Calculated properties

Within r2SCAN+rVV10, RbCrSnS4 [No. 6] is found to have a shear modulus of 22 GPa and an elastic modulus of 57 GPa.
YTa2N4 [Pnma] was studied in DFT (r2SCAN), where its shear modulus equals 142 GPa and its elastic modulus equals 356 GPa.